Simulation summary

monoclinic KS$_{2}$Sb [C2/c, monoclinic] by PBE → volume 31.2 Å³ per atom